Calculated properties

| Compound | Space group | Case | Method | Result |
|---|---|---|---|---|
| SnGePb6 | P-42m | - | SCAN | N(E) within ~0.4 eV of E_F 0.242 states/eV per atom |
| Zr4PtSi | P4/mcc | Ta substituting for Zr, 6.25% Ta | PBEsol | N(E) within ~0.4 eV of E_F 0.960 states/eV per atom |
| orthorhombic Pt3MnSr2Si4 | C222 | Cu-on-Pt substitution (CuPt) (4-fold site), on 1 of 9 sublattice sites | vdW-DF2 | N(E) within ~0.4 eV of E_F 0.541 states/eV per atom; spin polarization near the Fermi level -6.76 %; net spin magnetisation per cell 8.306 μ_B; max. atomic spin moment m_s 2.840 μ_B |
| trigonal molybdenum phosphide (MoP) | P3m1 | Zr-on-Mo substitution (ZrMo), on 1 of 18 sublattice sites | HSE06 | N(E) within ~0.4 eV of E_F 0.335 states/eV per atom |